DFT results

CuSi2P3 in Cc | r²SCAN (remark: without LO-TO splitting) | highest zone-center phonon frequency: 519 cm-1
trigonal V$_{4}$Nb$_{2}$O$_{9}$ in P$\bar{3}$c1, no. 165, temperature: 300, grain: 50 | Boltzmann equation in r2SCAN+U | mean width of the phonons, as a share of their frequency, at 300 K by the Boltzmann equation in r2SCAN+U: 1.81 % | share of the lattice thermal conductivity that is tunnelling between modes at 300 K by the Boltzmann equation in r2SCAN+U: 5.78 %
Sc2GeTe in R-3m | r²SCAN | density: 5.15 g/cm³ | energy above competing phases: 20 meV/atom | cohesive energy: 4.73 eV/atom | states at Fermi level: 0.13 per eV per atom
orthorhombic Ga$_{3}$Co$_{2}$Fe$_{3}$ in Cmmm, no. 65 | PBEsol | phonon-limited resistivity at 300 K along the best direction: 16.86 μΩ cm | mean spin polarisation of a current that phonons alone scatter: 66 % | size of the mean spin polarisation of a current that phonons alone scatter: 66 % | largest spin polarisation along any direction of a current that phonons alone scatter: 78 %
trigonal Mg$_{3}$H$_{4}$O in P$\bar{3}$m1, no. 164 | r2SCAN+rVV10 | formation energy: -0.90 eV/atom
orthorhombic Rb$_{3}$Te in Pnma, no. 62, wavelength: 555, thickness: 200 | r²SCAN | least plasma energy over polarisations: 1.24 eV | ratio of the second-greatest to the greatest of the three principal plasma energies: 0.91 | reflectance at 555 nm: 12 % | plasmonic quality −ε1/ε2 at 555 nm: 0.00 | lightness L*: 40 | redness a*: -4
orthorhombic VCrON in Pmm2, no. 25 | r²SCAN | largest atomic moment: 2.46 μB | magnetisation: 0.00 T | lead of parallel spins over the best other order: -308 meV per magnetic atom
orthorhombic Ba$_{3}$Li$_{4}$As$_{4}$ in Immm, no. 71 | HSE06 | theoretical band gap: 0.53 eV
hexagonal Mg$_{3}$YN$_{3}$ in P6$_{3}$/mmc, no. 194 | r²SCAN | density: 3.68 g/cm³ | energy above competing phases: 51 meV/atom | cohesive energy: 4.54 eV/atom
trigonal AlTc$_{16}$Zr$_{4}$Sc$_{3}$ in P3m1, no. 156 | PBEsol | density: 8.85 g/cm³ | energy above competing phases: 34 meV/atom | states at Fermi level: 1.03 per eV per atom
tolovkite (IrSbS), temperature: 300 | Boltzmann equation in the hybrid HSE06 | mean lattice thermal conductivity in HSE06 at 300 K: 30.5 W/(m K) | lattice thermal conductivity in its worst direction at 300 K by the Boltzmann equation in HSE06: 30.51 W/(m K) | ratio of the best direction's lattice thermal conductivity to the worst's at 300 K by the Boltzmann equation in HSE06: 1.00 | mean width of the phonons, as a share of their frequency, at 300 K by the Boltzmann equation in HSE06: 0.20 % | share of the lattice thermal conductivity that is tunnelling between modes at 300 K by the Boltzmann equation in HSE06: 0.17 %
Ba3CaTe2S3 in P63/m | HSE06 | theoretical band gap: 0.92 eV
orthorhombic PdKCsP$_{2}$ (010) in Cmcm, no. 63 | r2SCAN+rVV10 | surface energy: 0.40 J/m2
monoclinic Zr$_{4}$MgN$_{6}$ in C2/m, no. 12 | PBEsol | formation energy: -1.59 eV/atom
orthorhombic ordered Sn$_{0.25}$Ge$_{0.75}$O$_{2}$ in Immm, no. 71 | Boltzmann equation in r2SCAN | share of the lattice thermal conductivity that is tunnelling between modes at 300 K by the Boltzmann equation in r2SCAN: 2.00 % | ratio of the best direction's lattice thermal conductivity to the worst's at 300 K by the Boltzmann equation in r2SCAN: 1.88 | lattice thermal conductivity in its worst direction at 300 K by the Boltzmann equation in r2SCAN: 15.65 W/(m K) | mean width of the phonons, as a share of their frequency, at 300 K by the Boltzmann equation in r2SCAN: 1.10 % | mean lattice thermal conductivity in r2SCAN at 300 K: 22.7 W/(m K)
trigonal Al$_{2}$CaSi$_{2}$O$_{8}$ (0001) in P$\bar{3}$c1, no. 165 | r²SCAN (remark: may be polar) | surface energy: 2.51 J/m2